First-principles data

DFT (LDA) run on Ti4CoZn3 (P4/mmm), neutral Co-on-Zn antisite (next to 8 Ti and 6 Zn), 32-atom cell finished: net spin moment of the cell = 1.051 μB, largest spin moment on one atom = 0.794 μB